Computed values

a-InGaZnO4, Ga atom (neighbours O at 1.83, 1.83, 1.97 and 2.23 Å; H at 1.70 Å; nearest metal In at 2.94 Å; 1.7 Å from the defect) at an O vacancy holding one H (charge +1; as H on metal; the missing O was bonded to 2 In and 1 Ga; nearest metals Ga at 1.9 Å, In at 2.1 Å, In at 2.7 Å, In at 3.5 Å and In at 3.6 Å) | HSE06 ΔSCF on r2SCAN geometries (remark: not checked against measurements; a learned potential made the glass; without the cell's charged background, about 0.2 eV higher per unit of positive charge) | Ga 2p chemical shift in binding energy, referenced to the average of all Ga sites in the defect-free film: 0.18 eV